Simulation summary

According to r2SCAN+rVV10, HCl-exposed hydroxylated m-ZrO2(001) (starting surface 7.5 bridging OH/nm², HCl uptake 7.5 per nm²) (simulation cell with a 1.07 nm² cross-section parallel to the surface) (remark: a rebuilt layer, which a real surface needn't reach; from a provisional projection) has an average H–O ICOHP of added H bonded to 1 O of -8.56 eV and a mean ICOBI per H–O bond, added H with 1 O neighbours of 0.68. At the r2SCAN+rVV10 level, HBr-adsorbed bixbyite Y2O3(111) (4.6 HBr/nm², initially bare) (simulation cell with a 1.94 nm² cross-section parallel to the surface) (remark: a rebuilt layer, which a real surface needn't reach; from a provisional projection) shows an average H–O ICOHP of added H bonded to 1 O of -9.15 eV and a mean ICOBI per H–O bond, added H with 1 O neighbours of 0.77. According to r2SCAN+rVV10, initially bare hexagonal La2O3(0001), after adsorbing 11.6 HCl per nm² (1.20 nm² cell) (remark: a rebuilt layer, which a real surface needn't reach; from a provisional projection) has an average H–O ICOHP of added H bonded to 1 O of -9.39 eV and a mean ICOBI per H–O bond, added H with 1 O neighbours of 0.78.